First-principles data

Compound & Symmetry & System & Method & Remark & Result \\
\hline
Ru₅Ir (101̄0) & P6̄2m, no. 189 & thickness t = 12.1 Å & SCAN+rVV10 & - & N(E) within ~0.2 eV of E_F 1.242 states/eV per atom \\
Ta2W & P-3m1 & (0001) surface, 8.5 Å film & r2SCAN+SOC & - & N(E) within ~0.2 eV of E_F 0.982 states/eV per atom \\
SrAuGa2Sn & Imm2 & (100) surface, 8.7 Å film & PBEsol+D3(BJ) & doubtful & N(E) within ~0.2 eV of E_F 0.540 states/eV per atom \\
PdGaAl (100) & I4mm, no. 107 & thickness t = 6.7 Å & DFT (PBEsol) & - & N(E) within ~0.2 eV of E_F 0.395 states/eV per atom \\
Ti3WRu4 & R-3m & - & r2SCAN+SOC & - & N(E) within ~0.2 eV of E_F 0.953 states/eV per atom \\
Cu₂Sb₂S₅ & C2/m, no. 12 & two-dimensional (2D) nanosheet, 1-layer slab & r2SCAN+D3(BJ)-ATM+SOC & - & N(E) within ~0.2 eV of E_F 0.535 states/eV per atom \\
MnP-type ZrTe & Pnma & - & r2SCAN+D3(BJ)-ATM+SOC & - & N(E) within ~0.2 eV of E_F 0.392 states/eV per atom \\
SrCaAg & C2/m, no. 12 & - & r2SCAN meta-GGA & - & N(E) within ~0.2 eV of E_F 0.717 states/eV per atom \\
Hf₂Ge (100) & I4/mcm, no. 140 & thickness t = 13.1 Å & optPBE-vdW & - & N(E) within ~0.2 eV of E_F 0.697 states/eV per atom \\
CuIn₃ (010) & P2₁/m, no. 11 & thickness t = 3.9 Å & HSEsol & doubtful & N(E) within ~0.2 eV of E_F 0.762 states/eV per atom \\
Y₂Pt₄InGa & P3̄m1, no. 164 & - & v2-sregTM & - & N(E) within ~0.2 eV of E_F 0.519 states/eV per atom \\
Ti₃Nb₂Ru₅ (101) & P4/mmm, no. 123 & thickness t = 6.0 Å & r2SCAN+SOC & - & N(E) within ~0.2 eV of E_F 0.936 states/eV per atom \\
MgCu3Ga2 & P63/mmc & (10-10) surface, 7.2 Å film & HSE06 hybrid DFT & doubtful & N(E) within ~0.2 eV of E_F 0.337 states/eV per atom \\
Mg4PtCu & I422 & - & optB86b-vdW & - & N(E) within ~0.2 eV of E_F 0.436 states/eV per atom \\
Sc₃CuAl₂ (101) & P4/mmm, no. 123 & thickness t = 15.3 Å & vdW-DF3-opt2 & - & N(E) within ~0.2 eV of E_F 0.751 states/eV per atom \\
La₂RhSn₄ & Amm2, no. 38 & - & HSE12s & - & N(E) within ~0.2 eV of E_F 0.426 states/eV per atom \\
Fe₄ZnGa (100) & C2/m, no. 12 & thickness t = 7.0 Å & HISS & doubtful: the cells may differ in a second way, such as a distortion that only some of them made, so their differences needn't come from the stated change & N(E) within ~0.2 eV of E_F 0.309 states/eV per atom; spin polarization near the Fermi level -17.51 %; highest spin magnetic moment among all atomic sites 3.076 Bohr magnetons \\
Sc₇Rh₂Se₂ & - & (010) slab, thickness: approx. 14 Å, indexing: ordered cell, substitution: Ru for outermost Rh & r2SCAN meta-GGA & - & N(E) within ~0.2 eV of E_F 0.781 states/eV per atom \\
Ag6ZnGa5 & C2/m & (010) surface, 8.7 Å film & GAM & - & N(E) within ~0.2 eV of E_F 0.310 states/eV per atom \\
Ta₅Mo (110) & P4/mmm, no. 123 & thickness t = 4.6 Å & HSE06 hybrid DFT & - & N(E) within ~0.2 eV of E_F 1.031 states/eV per atom \\
Pt2Al3 & P-3m1 & (11-20) surface, 4.2 Å film & vdW-DF-cx & doubtful & N(E) within ~0.2 eV of E_F 0.451 states/eV per atom \\
NbWGe4 & C2/m & (110) surface, 12.4 Å film & DFT (PBEsol) & - & N(E) within ~0.2 eV of E_F 0.482 states/eV per atom \\
L12 CrPt₃ (111) & Pm3̄m, no. 221 & thickness t = 8.9 Å & DFT (PBEsol) & doubtful & N(E) within ~0.2 eV of E_F 1.453 states/eV per atom \\
TiIrCuAl (110) & F4̄3m, no. 216 & thickness t = 4.3 Å & DFT (PBEsol) & - & N(E) within ~0.2 eV of E_F 1.291 states/eV per atom \\